DFT results

formula  symmetry  method  remark  energy of mixing from NaSn3 and NaBi3 in the Pm-3m structure [meV/atom]
Na2Sn5Bi  I4/mmm, tetragonal  WC  doubtful: the cell and its end members may not have kept one structure  -2.452